Computed values

r2SCAN predicts that an O atom (bonded to 2 In, 1 Ga and 1 Zn; to 1 In, 1 Ga and 2 Zn without the defect; 3.52 Å from the defect) at interstitial H (charge -1; as a hydroxyl; nearest metals Ga at 2.4 Å, In at 2.8 Å, Zn at 2.9 Å, Zn at 3.0 Å and Ga at 3.6 Å) in amorphous In-Ga-Zn-O (In:Ga:Zn = 3:2:1) (remark: not checked against measurements; a learned potential made the glass; it may ionize in a larger cell; metals trap two of the electrons, and in HSE06 such forms are almost never as stable as charge +1; includes a lasting rearrangement of the glass; without the cell's charged background, about 0.2 eV higher per unit of positive charge; with the core hole its sign may differ) has an initial-state O 1s binding-energy shift (relative to its element's mean in the defect-free film) of -0.06 eV and an initial-state O 1s binding-energy shift (relative to the same atom without the defect) of -0.29 eV.

r2SCAN predicts that an O atom (bonded to 3 Ga; 3.08 Å from the defect) at an O vacancy holding one H (charge -1; as H on metal; the missing O was bonded to 3 Ga; nearest metals Ga at 1.8 Å, Ga at 1.8 Å, Ga at 1.9 Å, Zn at 3.6 Å and Ga at 3.6 Å) in amorphous Ga-Zn-O with Ga:Zn = 5:1 (remark: not checked against measurements; a learned potential made the glass; metals trap two of the electrons; without the cell's charged background, about 0.2 eV higher per unit of positive charge; with the core hole its sign may differ) has an initial-state O 1s binding-energy shift (relative to its element's mean in the defect-free film) of 0.14 eV and an initial-state O 1s binding-energy shift (relative to the same atom without the defect) of 0.17 eV.